* iron–hafnium neutral-atom pair in isolation, lowest electronic state found, spin-unrestricted: scalar-relativistic r2SCAN ⟨S**2⟩ at r = 1.3 Å 0.27, ⟨S**2⟩ at r = 1.4 Å 0.19, ⟨S**2⟩ at r = 1.5 Å 0.09, ⟨S**2⟩ at r = 1.6 Å 0.00, ⟨S**2⟩ at r = 1.8 Å 0.00
* polar Pca2₁ phase of Hf0.5Zr0.5O2 with 6.25 cat.% Ga and compensating vacancies on 1.56% of O sites, (111) film at +1% biaxial strain, one quasi-random Hf15Zr15Ga2O63 cell: r2SCAN meta-GGA (remark: not checked against measurements) lattice constant a 5.290 Å, b 5.052 Å, lattice constant c 5.084 Å
* W in Im-3m, in shear on (110) along [1-11], other stresses relaxed: r2SCAN meta-GGA length of the most stretched W–W bond at 17.5% shear strain 3.425 Å, length of the most stretched W–W bond at 21% shear strain 3.492 Å
* RuO4(ads) → RuO3(ads) + O(ads) on Ru(0001) at a NH precoverage of 5.9 nm⁻², 1.02 nm² cell: RPBE//rev-vdW-DF2 saddle-point energy with respect to the gaseous reactant -1.88 eV
* polar Pca2₁ phase of HfO2 with 6.25 cat.% Ba and compensating vacancies on 3.12% of O sites, (001) film at +2% biaxial strain, one quasi-random Hf30Ba2O62 cell: r2SCAN+rVV10 effective coordination of Ba atoms 6.9, mean bond length at Ba sites 2.621 Å, effective coordination of Hf atoms 6.4, mean bond length at Hf sites 2.133 Å, effective coordination of O atoms 3.2, mean bond length at O sites 2.135 Å
* HZO in Pc, Ti-for-Hf substitution, polar orthorhombic phase, Hf and Zr in alternate (001) planes, charge -1, spin 1/2, about C1 symmetry, nucleus: O with 2 Zr at 2.11 to 2.22 Å, 1 Ti at 2.14 Å and 1 Hf at 2.23 Å, 2.14 Å from the atom with the most spin: r2SCAN on HSE06 geometries (remark: in a test radical the isotropic part was over 25% off the all-electron value) ¹⁷O isotropic hyperfine coupling constant 1.62 MHz, ¹⁷O axial hyperfine parameter b with A∥ = a + 2b -1.25 MHz
* amorphous SiO2 bearing 4.1 silicon-bound CH3 groups per square nanometer, O atom (bonded to O and Si of the surface) of adsorbed atomic O, coverage 0.69 per nm²: r2SCAN ΔSCF on r2SCAN+rVV10 geometries (remark: its lab check passed, but had no case like this; one small patch, and a learned potential made the glass; at best metastable, as a reacted form is lower; a bond of the surface opens; less sure, as electrons probably drifted into a level that the hole pulls down) binding energy Eb of the oxygen 1s level with respect to the vacuum level of the surface without adsorbates (calibrated to one measured line) 538.16 eV, ΔBE(O 1s) vs. the substrate peak 0.82 eV, ΔBE_final(O 1s) vs. substrate peak -0.36 eV
* niobium–bismuth neutral-atom pair in isolation, lowest electronic state found, relative to the separate atoms: scalar-relativistic r2SCAN (remark: not checked against measurements) interatomic potential energy U(r) at r = 0.9 Å 471.0 eV, interatomic potential energy U(r) at r = 1 Å 301.0 eV
* substrate-free film comprising 8 (111) cation planes of the cubic HfO2 crystal (P-43m), bare, held to its symmetry: one-shot HSE06 on r2SCAN+rVV10 orbitals and geometries (remark: not checked against measurements; keeps its phase only while its symmetry is held; the k-mesh can miss a band edge) higher of the two faces' vacuum levels minus the valence band edge energy 7.84 eV, ionisation potential referenced to the lower of the two faces' vacuum levels 7.79 eV, electron affinity Eea of the termination with the higher vacuum energy 2.24 eV, depth of the conduction band minimum below the lower of the two surface vacuum levels 2.20 eV, calculated energy band gap (counting any surface states) 5.59 eV
* the reaction Ir(acac)(CO)2(g) + 3 HCOOH(g) → Ir(s) + 10 CO(g) + 13/2 H2(g), acac: acetylacetonate: ωB97M-V with measured sublimation enthalpies (remark: this method missed its lab check) heat of reaction at 298 K (ΔH) 7.50 eV
* H2O on clean α-Al2O3(0001), coverage 0.73 per nm², intact: RPBE-D3//r2SCAN+rVV10 binding energy to the surface (negative if bound) -1.16 eV
* SiH3(NMe2) adsorbed on bare Mo(110), coverage 0.89 per nm², intact: rev-vdW-DF2 (remark: at best metastable, as a reacted form is lower in r2SCAN+rVV10) closest bonding distance of adsorbate Si to surface Mo 2.55 Å
* amorphous InGaZnO4 with a low mass density of 4.75 g cm⁻³, In atom (neighbours O at 2.06, 2.08, 2.10 and 2.23 Å; nearest metal Zn at 3.00 Å; 2.46 Å from the defect) at an O vacancy holding two H (charge +1; as H2; the missing O was bonded to 2 In, 1 Ga and 1 Zn; nearest metals Zn at 2.2 Å, Ga at 2.3 Å, In at 2.6 Å, In at 2.6 Å and Ga at 3.2 Å): LAK on r2SCAN geometries (remark: not checked against measurements; a learned potential made the glass; the isotropic part lacks core polarization; this form is never the stable one in HSE06) isotropic ¹¹⁵In HFCC 90.0 MHz, ¹¹⁵In A-tensor principal value (smallest by absolute value) 83.0 MHz, ¹¹⁵In A-tensor principal value (middle by absolute value) 84.0 MHz, principal ¹¹⁵In hyperfine coupling constant of greatest magnitude 103 MHz
* gas-phase reaction Al(CH3)3 + Si(OCH3)(OSiH3)3 → Al(CH3O)(CH3)2 + Si(CH3)(OSiH3)3, second reactant: a molecular model of a methoxy group; surface modeled: silica: transition-state theory with Eckart tunneling on ωB97M-V//ωB97X-D3(BJ) (remark: not checked against measurements) log10 of the reaction efficiency k/k_coll at 100 °C in the high-pressure limit -11.2, log10 of the reaction efficiency k/k_coll at 200 °C in the high-pressure limit -10.4, log10 of the reaction efficiency k/k_coll at 300 °C in the high-pressure limit -9.9, log10 of the reaction efficiency k/k_coll at 400 °C in the high-pressure limit -9.5
* Co–Cl bond cleavage in adsorbed CoCl on Co(0001), leaving Co* and Cl*: RPBE//rev-vdW-DF2 (remark: the saddle has no imaginary mode on a rigid slab) Ea from the adsorbed reactant 0.50 eV
* nickel monosilicide in Pnma, Pd-for-Ni substitution, rich limits set by the pure elements or spontaneous vacancies, ignoring other compounds: PBEsol on r2SCAN geometries (remark: not checked against measurements) dissolution energy of Pd from bulk Pd (Ni-rich) 0.22 eV, dissolution energy of Pd from bulk Pd (Si-rich) -0.96 eV
* Ce-doped polar orthorhombic HfO2 (Pca2₁) with Ce on 6.25% of cation sites, (001) film at -2% biaxial strain, one quasi-random Hf30Ce2O64 cell, single domain, axis 1 the long one and 3 along the polarization as counted from fluorite: DFT-LDA (remark: not checked against measurements) piezoelectric tensor component e33 -1.03 C/m2, piezoelectric tensor component e31 -0.71 C/m2, piezoelectric tensor component e32 -1.41 C/m2, piezoelectric tensor component e15 0.06 C/m2, piezoelectric tensor component e24 0.86 C/m2
* rs-Ga0.75Sc0.25N with 4.17 cation% B, stress-free, one quasi-random Ga34Sc12B2N48 cell: HSE06 on r2SCAN+rVV10 geometries (remark: the same calculation in r2SCAN+rVV10 missed its lab check) relative energy with respect to the wurtzite phase 505.3 meV per formula unit
* Rh2Si in Pnma, single Rh self-diffusion hop by the vacancy mechanism, 2.8 Å jump with fractional vector -0.18, -0.5, -0.23, from the 4c Rh site whose nearest neighbor is Si at 2.47 Å to the 4c Rh site whose nearest neighbor is Si at 2.39 Å: RPBE + a wind-force scattering model (remark: the same calculation in r2SCAN missed its lab check; its sign is often wrong in transition metals) electron-wind coefficient K = Z*_wind ρ for current along the jump (negative for a push along the electron flow) -63 μΩ-cm
* Br_Rh in RhSi(011) (structure type MnP, Si termination, depth 0.5 Å), axes b < a < c, Br relaxes off the site: BEEF-vdW on rescaled rev-vdW-DF2 geometries (remark: the same calculation in rev-vdW-DF2 missed its lab check on pure metals; metastable, as the impurity lies lower away from the site) substitution energy ΔE_sub (Br source: HBr gas minus 0.5 H2, Rh sink: solid Rh) 1.10 eV
* rs-ZnO with 25 cation% Mg, stress-free, one quasi-random Zn36Mg12O48 cell: DFT (PBEsol) (remark: not checked against measurements) lattice constant a 4.252 Å
* 4H-SiC in P63mc, Co on Si's site, 4H polytype, charge -1, spin 2, on the hexagonal site of Si, about Cs symmetry, nucleus: Co with 4 C at 1.98 to 2.00 Å, part of the defect and with the most spin: PBEsol on HSE06 geometries (remark: transition-metal guests' couplings missed their lab check; the ground state is unsure; not a gapped ground state in this method; the orbital term is left out, and may be large) isotropic hyperfine coupling constant of ⁵⁹Co -58.9 MHz, anisotropic ⁵⁹Co hyperfine parameter b (A∥ = a + 2b) 10.5 MHz
* Si(111) covered by 1 ML H (one per top Si atom), etch step (*Si)SiH3 + H(g) → *Si• + SiH4(g) (H• breaking the last Si-Si back bond; once the site has reacted with 2 H2), 1.15 nm² cell: HSE06-D3(BJ)//r2SCAN+rVV10 (remark: this method missed its lab check on barriers; its electronic state is in doubt; no saddle was found; semilocal DFT tends to lower or remove radicals' barriers) highest overall barrier between any state and a later state, with the desorption step counted 0.32 eV
* clean CoSi2(111) surface with Si–Co–Si trilayer termination, N atom (bonded to 2 C and Si, and to Si of the surface; one of 2 alike) of intact adsorbed SiH2(NMe2)2, coverage 0.91 per nm²: r2SCAN on r2SCAN+rVV10 geometries (remark: partly dissociated, with a bond stretched by over 18%) initial-state Bader charge of N (no core hole) -1.59 e, Bader charge of N with the core hole (hole charge included) -1.38 e, adsorbate Bader electron gain in the core-hole state (overstates charge transfer) 0.50
* rock salt Al0.75Sc0.25N with Si on 18.8% of the cation sites and compensating vacancies on 6.25% of the cation sites, stress-free, one quasi-random Al24Sc12Si9N48 cell: r2SCAN+rVV10 volume per cation site 17.99 Å³
* gaseous NFCl2⁻, doublet, in loosely held pieces, anion of: dichlorofluoroamine: ωB97X-D3(BJ) N-F internuclear distance 1.375 Å, shortest N–Cl distance 1.711 Å
* gas-phase dissociative ionization e⁻ + MoO2Cl(NEtMe) → MoO2(NEtMe) + Cl⁺ + 2 e⁻: PBE0-D3(BJ)//ωB97X-D3(BJ) (remark: not checked against measurements) thermodynamic threshold (T = 0 K) 17.30 eV
* SiI2CH2CHCH2* → CH2CHCH2* + SiI2* on Ni-terminated δ-Ni2Si(100) (b < a < c): harmonic transition-state theory on optB88-vdW//rev-vdW-DF2 (remark: the same calculation in rev-vdW-DF2 missed its lab check on barriers) log10 of the forward rate coefficient in s⁻¹ at 200 °C 3.8, log10 of the forward rate coefficient in s⁻¹ at 300 °C 5.4, log10 of the forward rate coefficient in s⁻¹ at 400 °C 6.5
* the gas-phase dissociation AlF3(py) → AlF3 + pyridine, py: pyridine: r2SCAN-D4//ωB97X-D3(BJ) (remark: not checked against measurements) bond dissociation energy (BDE) at 0 K 1.89 eV
* GaAs (110) surface, otherwise clean, reaction H2(g) + CH3* → H* + CH4(g) (exchange with a surface group; the molecule's H atom bonds to the surface group's C atom, and the rest of the molecule stays on the surface) at a surface Ga atom, a neighbouring As bears H, 1.35 nm² cell: ωB97M-V//r2SCAN+rVV10 (remark: not checked against measurements) adsorption energy prior to reaction, negative for binding -0.12 eV, energy of reaction between isolated reactants and isolated products 0.02 eV, energy change from separated reactants to products still adsorbed on the surface -0.24 eV, desorption energy of the gas-phase product 0.26 eV
* gas-phase reaction SeF2 + NH3 → SeF(NH2) + HF: PBE0-D3(BJ) size of the imaginary frequency along the reaction coordinate at the transition state 761 1/cm, N···H separation in the TS structure for the bond undergoing scission 1.263 Å, Se···F separation in the TS structure for the bond undergoing scission 2.256 Å, F···H separation in the TS structure for the nascent bond 1.124 Å, Se···N separation in the TS structure for the nascent bond 2.000 Å
* amorphous indium gallium zinc oxide with an atomic ratio of In:Ga:Zn = 1:1:4, O atom (bonded to 1 Ga and 2 Zn; 3.94 Å from the defect) at interstitial H (charge +1; as a hydroxyl; nearest metals Zn at 2.3 Å, Ga at 2.4 Å, Ga at 2.7 Å, Zn at 2.8 Å and Zn at 3.2 Å): HSE06 on r2SCAN geometries (remark: such values missed their lab check; a learned potential made the glass; includes a lasting rearrangement of the glass) C_Q(¹⁷O) 4.01 MHz